Simulation summary

Crystal	Symmetry	Functional	Result
FLaO3Se	P2_1/c, monoclinic	r2SCAN	field gradient Vzz (F) 2.02 ×10²¹ V/m²; field gradient's asymmetry (F) 0.39
CoNiZn2	I4/mmm	r2SCAN	largest spin moment within a sphere 1.76 μB
B4VW2	Immm, orthorhombic	r2SCAN	permittivity at 633 nm (ε1) -9.1; permittivity at 633 nm (ε2) 19
BiO6Sr3	P2_1/c, monoclinic	r2SCAN	theoretical band gap with spin-orbit coupling 0.00 eV